First-principles data

GaN, gallium-site calcium next to nitrogen-site sulfur (Ca<sub>Ga</sub>–S<sub>N</sub>), charge +1, spin 1/2, about Cs symmetry, nucleus: Ga with 4 N at 1.93 to 1.95 Å, 3.34 Å from the atom with the most spin by DD-PBE0 on HSE06 geometries (remark: the isotropic part lacks core polarization) -> Fermi contact term for ⁶⁹Ga -11.1 MHz, axial hyperfine coupling constant b of ⁶⁹Ga (with A∥ = a + 2b) 0.53 MHz